{"compound": "SiO₂ (silicon dioxide)", "space_group": "I4̄2d", "system": "Pt-for-Si substitution (Pt_Si), 1 in 16", "method": "DFT (r2SCAN)", "lattice constant a [Å]": 5.041, "lattice constant c [Å]": 7.023, "mean distance from the doped site to its 4 nearest neighbours [Å]": 1.921, "change in volume per atom [%]": -0.336}
{"compound": "LaIrAl", "space_group": "P6̄2m", "method": "DFT (r2SCAN)", "lattice constant a [Å]": 7.111, "lattice constant c [Å]": 4.300}
{"compound": "MnFe2PtCo2", "space_group": "P2/m", "method": "DFT (r2SCAN)", "lattice constant a [Å]": 4.153, "lattice constant b [Å]": 2.976, "lattice constant c [Å]": 6.520, "density [g/cm³]": 10.43, "mean distance to the nearest neighbour [Å]": 2.466, "mean distance from Pt to its 14 nearest neighbours [Å]": 2.751}
{"compound": "epsilon-FeSi-type nickel monosilicide", "system": "Be-for-Si substitution (Be_Si), 12.5% Be", "method": "DFT (r2SCAN)", "lattice constant a [Å]": 4.419, "mean distance from the doped site to its 7 nearest neighbours [Å]": 2.388, "change in volume per atom [%]": -3.037}
{"compound": "LaVO3", "space_group": "Pnma", "lab value": "a = 7.842 Å (perovskite, doubled cubic or pseudocubic cell, 8 ABX3 formulas, on the paper's own axes)", "method": "DFT (r2SCAN)", "remark": "not the ground state; doubtful: the cells may differ in a second way, such as a distortion that only some of them made, so their differences needn't come from the stated change", "lattice constant a [Å]": 5.467, "lattice constant b [Å]": 7.974}
{"compound": "V₂CrS₆", "space_group": "C2/m", "method": "r2SCAN+D3(BJ)", "lattice constant a [Å]": 15.03, "lattice constant b [Å]": 3.257, "lattice constant c [Å]": 6.977, "density [g/cm³]": 3.545, "mean distance to the nearest neighbour [Å]": 2.348, "β of the conventional cell [°]": 108.2}
{"compound": "ordered Ba₀.₅Ca₀.₅PtGa", "space_group": "P3̄m1", "method": "DFT (r2SCAN)", "lattice constant a [Å]": 4.398, "lattice constant c [Å]": 8.411}
{"compound": "ordered TaW₀.₅Mo₀.₅S₄", "space_group": "P6̄m2", "system": "Sb-for-W substitution (Sb_W), 1 in 4", "method": "r2SCAN+D3(BJ)", "lattice constant a [Å]": 3.288, "lattice constant c [Å]": 24.45, "mean distance from the doped site to its 6 nearest neighbours [Å]": 2.545, "change in volume per atom [%]": 2.115}
{"compound": "Ti₅C₄N", "space_group": "R3̄m", "method": "DFT (r2SCAN)", "lattice constant a [Å]": 3.048, "lattice constant c [Å]": 37.29}
{"compound": "Ga3AlSb4", "space_group": "Pm", "method": "DFT (r2SCAN)", "lattice constant a [Å]": 7.140, "lattice constant b [Å]": 4.334, "lattice constant c [Å]": 7.494}
{"compound": "Sc₃HfPd₄", "space_group": "R3̄m", "system": "W-for-Hf substitution (W_Hf), 1 in 4", "method": "DFT (r2SCAN)", "lattice constant a [Å]": 4.650, "lattice constant c [Å]": 22.76, "mean distance from the doped site to its 8 nearest neighbours [Å]": 2.981, "change in volume per atom [%]": -1.686}
{"compound": "Pd₃Se₈", "space_group": "R3̄", "system": "Cu-for-Pd substitution (Cu_Pd), 1 in 9", "method": "DFT (r2SCAN)", "lattice constant a [Å]": 8.830, "lattice constant c [Å]": 10.41, "mean distance from the doped site to its 6 nearest neighbours [Å]": 2.591, "change in volume per atom [%]": -0.584}
{"compound": "W₄Ag", "space_group": "I4/m", "system": "Mg-for-Ag substitution (Mg_Ag), 1 in 5", "method": "DFT (r2SCAN)", "lattice constant a [Å]": 7.135, "lattice constant c [Å]": 3.179, "mean distance from the doped site to its 14 nearest neighbours [Å]": 2.950, "change in volume per atom [%]": 0.075}
{"compound": "In7AlP7As", "space_group": "Pm", "method": "DFT (r2SCAN)", "lattice constant a [Å]": 7.196, "lattice constant b [Å]": 4.155, "lattice constant c [Å]": 13.78}
{"compound": "ordered BeGe₀.₅Si₀.₅P₂", "space_group": "I4̄", "system": "Sb-for-P substitution (Sb_P), 1 in 16", "method": "DFT (r2SCAN)", "lattice constant a [Å]": 5.199, "lattice constant c [Å]": 10.36, "mean distance from the doped site to its 4 nearest neighbours [Å]": 2.436, "change in volume per atom [%]": 2.576}
{"compound": "Cd2Zn4S5Se", "space_group": "Pm", "system": "Bi substituting for Cd (next to 4 S), 1 in 4", "method": "DFT (r2SCAN)", "lattice constant a [Å]": 7.002, "lattice constant b [Å]": 3.913, "lattice constant c [Å]": 9.804, "mean distance from the doped site to its 4 nearest neighbours [Å]": 2.777, "change in volume per atom [%]": 2.370}
{"compound": "TaB2", "space_group": "P-3m1", "system": "Lu substituting for Ta, 1 in 18", "method": "DFT (r2SCAN)", "lattice constant a [Å]": 3.093, "lattice constant c [Å]": 3.325, "mean distance from the doped site to its 12 nearest neighbours [Å]": 2.458, "change in volume per atom [%]": 0.730}
{"compound": "In7GaP7As", "space_group": "Pm", "system": "S substituting for P (site 5 of 7), 1 in 14", "method": "DFT (r2SCAN)", "lattice constant a [Å]": 7.173, "lattice constant b [Å]": 4.199, "lattice constant c [Å]": 13.55, "mean distance from the doped site to its 4 nearest neighbours [Å]": 2.633, "change in volume per atom [%]": 0.575}
{"compound": "Cd₂HgSSe₂", "space_group": "Cmc2₁", "method": "hybrid DFT (HSE06)", "lattice constant a [Å]": 12.88, "lattice constant b [Å]": 7.434, "lattice constant c [Å]": 7.004, "density [g/cm³]": 6.095, "mean distance to the nearest neighbour [Å]": 2.589, "shortest distance between two atoms [Å]": 2.549}
{"compound": "HfSnS3Te", "space_group": "P3m1", "system": "Se substituting for S (site 2 of 3), 1 in 12", "method": "r2SCAN+D3(BJ)", "lattice constant a [Å]": 3.747, "lattice constant c [Å]": 12.49, "mean distance from the doped site to its 3 nearest neighbours [Å]": 2.697, "change in volume per atom [%]": 1.040}
{"compound": "HfVSi₂O₇", "space_group": "C2", "method": "hybrid DFT (HSE06)", "lattice constant a [Å]": 6.526, "lattice constant b [Å]": 8.530, "lattice constant c [Å]": 4.716}
{"compound": "MgRh₂Si", "space_group": "P4/mmm", "system": "Hg-for-Mg substitution (Hg_Mg), 1 in 8", "method": "DFT (r2SCAN)", "remark": "doubtful", "lattice constant a [Å]": 2.902, "lattice constant c [Å]": 6.584, "mean distance from the doped site to its 14 nearest neighbours [Å]": 2.931, "change in volume per atom [%]": 1.701}
{"compound": "Cs₂WBr₆ (cesium hexabromotungstate(IV))", "space_group": "Fm3̄m", "lab value": "a = 10.7 Å (cubic)", "method": "DFT (r2SCAN)", "lattice constant a [Å]": 10.77, "density [g/cm³]": 4.942, "mean distance to the nearest neighbour [Å]": 2.819, "shortest distance between two atoms [Å]": 2.536}
{"compound": "ordered Ge₀.₁₂₅Si₀.₈₇₅", "space_group": "P4̄m2", "system": "Bi-for-Ge substitution (Bi_Ge), 1 in 4", "method": "DFT (r2SCAN)", "lattice constant a [Å]": 3.899, "lattice constant c [Å]": 10.96, "mean distance from the doped site to its 4 nearest neighbours [Å]": 2.635, "change in volume per atom [%]": 1.832}